Calculations on an O atom (bonded to 2 In and 2 Zn; 3.00 Å from the defect) at interstitial H (charge -1; as H on metal; nearest metals Zn at 1.6 Å, Zn at 1.6 Å, In at 2.9 Å, In at 2.9 Å and In at 3.2 Å) in amorphous In-Zn-O with In:Zn = 1:1 with r2SCAN (remark: not checked against measurements; a learned potential made the glass; usually not the lowest form at this charge; includes a lasting rearrangement of the glass; without the cell's charged background, about 0.2 eV higher per unit of positive charge; with the core hole its sign may differ) yield an O 1s binding energy shift in the initial-state approximation, relative to the O mean in the pristine film of -0.16 eV and an O 1s BE shift (initial state only, same atom, defective minus pristine) of -0.05 eV.

Calculations on Sc_{Ga} in gallium(III) antimonide (charge 0, atom: Ga with 4 Sb at 2.64 to 2.66 Å, 4.4 Å from the defect) with PBEsol ΔSCF on r²SCAN geometries (remark: such values missed their lab check, which had only other elements; one k-point can split like atoms by about 0.3 eV) yield a change in gallium 2p binding energy from its perfect-crystal value of 0.00 eV.